{"compound": "am-InGaZnO4", "system": "O atom (bonded to 1 In, 1 Ga and 2 Zn; 3.84 Å from the defect) at interstitial H (charge -1; as a hydroxyl; nearest metals Zn at 2.3 Å, Ga at 2.5 Å, Zn at 2.8 Å, Ga at 2.9 Å and Ga at 3.2 Å)", "method": "DFT-r2SCAN", "remark": "such values missed their lab check; a learned potential made the glass; it may ionize in a larger cell; metals trap two of the electrons, and in HSE06 such forms are almost never as stable as charge +1; includes a lasting rearrangement of the glass", "¹⁷O QCC (C_Q) [MHz]": -1.83, "EFG tensor asymmetry": 0.61}